Computed values

Compound; Symmetry; Method; Remark; Result; measured
tetragonal Ru2PdGa3 intermetallic; P4/mmm; r²SCAN; -; "minimum Ru–Ga interatomic distance 2.55 angstrom; minimum Pd–Ga interatomic distance 2.69 angstrom"; -
C10H14MnN8O2; P-1; r2SCAN+rVV10; -; "bulk-to-shear modulus ratio 2.19; vl 3.81 km s⁻¹; transverse wave speed cT 2.03 km s⁻¹; vm 2.27 km s⁻¹; ΘD 316 K; κph,min 0.96 W/(m K)"; -
tetragonal AgAu5Zn intermetallic; P4/mmm; r²SCAN; -; average interband ε₂ between 800 and 2500 nm 35; -
orthorhombic FeNiCu intermetallic; Imm2; r²SCAN; -; "zz component of the Fe electric-field-gradient tensor in its principal axis system -2.83 ×10²¹ V/m²; (Vxx − Vyy)/Vzz at the Fe site 0.00; zz component of the Ni electric-field-gradient tensor in its principal axis system 1.01 ×10²¹ V/m²; (Vxx − Vyy)/Vzz at the Ni site 0.39; absolute value of eQV_zz/h at the nickel nucleus 3.96 MHz; highest zero-field quadrupole resonance frequency of the Ni nuclei 2.03 MHz"; -
triclinic C9H4Cl3IO; P-1; r2SCAN+rVV10; -; "electron mass 8° off the [111] direction 1.7 m_0; effective electron mass at 5° to the a direction 3.6 m_0; electron mass 15° off the [01−1] direction 24 m_0"; -
TlAc2OsO8; P-1; HSE; -; max abs(m) in Os atomic spheres 0.39 Bohr magnetons; -
orthorhombic lead erbium selenide PbEr2Se4; Pnma; r2SCAN+rVV10; 4f levels left out; "energy above hull (E_hull) 8 meV per atom; mass density 7.59 g/cm3; formation energy with SOC -1.709 eV atom⁻¹"; density = 7.487 g/cm³ (orthorhombic, calculated from X-ray cell)
orthorhombic MgPd5Au2 intermetallic; Pbam; r²SCAN; -; "imaginary dielectric function ε2 (interband only) at 0.5 eV 77; imaginary dielectric function ε2 (interband only) at 0.75 eV 62; imaginary dielectric function ε2 (interband only) at 1 eV 39; imaginary dielectric function ε2 (interband only) at 1.25 eV 30; imaginary dielectric function ε2 (interband only) at 1.5 eV 23; imaginary dielectric function ε2 (interband only) at 2 eV 17"; -
triclinic yttrium palladium fluoride YPdF6; P-1; r²SCAN; -; "hole mass 23° off the a-axis 9.9 m_0; hole mass 3° off the c-axis 33 m_0"; -
monoclinic Bi2Sr6AsS; P21/c; r2SCAN+rVV10; -; heat of formation -1.3 eV atom⁻¹; -
monoclinic C12H6O4S2; P21/c; r2SCAN+rVV10; -; "C 2p orbital occupancy per atom 2.5; VBM-referenced center of mass of the occupied C 2p partial DOS -5.75 eV; H 1s orbital occupancy per atom 0.6; VBM-referenced center of mass of the occupied H 1s partial DOS -7.24 eV; O 2p orbital occupancy per atom 4.1; VBM-referenced center of mass of the occupied O 2p partial DOS -6.09 eV"; -
tetragonal Hf3Pt12Zn intermetallic; P4/mmm; r²SCAN; -; theoretical E_gap with SO coupling 0.00 eV; -
trigonal chromium vanadium tungsten oxide CrVWO6; P-31c; r2SCAN+U; -; "magnetic moment at the Cr site 2.41 Bohr magnetons; magnetic moment at the V site 1.59 Bohr magnetons; magnetic moment at the W site 0.06 Bohr magnetons"; -
rhombohedral thallium dysprosium selenide TlDySe2; R-3m; r2SCAN+rVV10; -; "average Tl Bader charge 0.58 e; average Dy Bader charge 1.87 e; average Se Bader charge -1.22 e"; -
rhombohedral sodium platinum fluoride NaPtF6; R-3; r²SCAN; -; "ħω_p (intraband, unscreened) 0.29 eV; lowest-energy plasmon 0.56 eV; width of the transparent window on the high-energy side of the plasmon 1.60 eV; solar absorptance αs (opaque) 89 %; light transmittance τv of a 10 nm layer 81 %; spectral width of the hyperbolic regime 0.00 eV"; -
C16H18CuN4O12; P-1; r2SCAN+rVV10; -; "E_VBM − E_VBM(opposite spin) 0.36 eV; opposite-spin conduction band edge above the CBM 0.00 eV"; -